PBE+D3 run on InGaSbBi (R3m) finished: density of states within about 0.4 eV of the Fermi level = 0.117 states/eV per atom
PBEsol run on Hf2ZrS6, point defect Vac_Hf^× in a sheet, 36-atom simulation cell (remark: doubtful: the moment doesn't fit the electron count, so bands are partly filled on this k-mesh) finished: net spin moment of the cell = 3 μB, largest spin moment on one atom = 0.240 μB
PBE run on Ge4Si3C (P3m1), neutral Si vacancy (site 1 of 3), 32-atom cell, from the pure elements finished: formation energy = 1.78 eV
MACE-MPA-0 (machine-learned potential) run on ordered Al1.5In0.5NAs (#156) finished: bulk modulus = 90 GPa
PBEsol run on ordered W0.5Mo0.5Ge0.5Si1.5 (#38), (010) surface plane, 6.8-Å-thick slab finished: mean distance to the nearest neighbour = 2.542 Å, distance between the film's outermost nuclei = 4.986 Å, shortest distance between two atoms = 2.474 Å
PET-OMat-S (machine-learned potential) run on GeSb2Se2Te2 (#160), point defect Mn_Sb (next to 6 Se), 1 in every 8 substituted (remark: doubtful: it includes the strain energy of another functional's geometry) finished: substitution energy = -0.36 eV
PBE+D3(BJ) run on InGaS2 (P3m1), sheet, 2 layers finished: mean distance to the nearest neighbour = 2.447 Å, height between the outermost atoms = 12.86 Å, mean spacing of the layers = 7.920 Å
r2SCAN run on GaInAlN3 (C2/m), (100) surface, 22.5 Å film finished: calculated band gap = 0.30 eV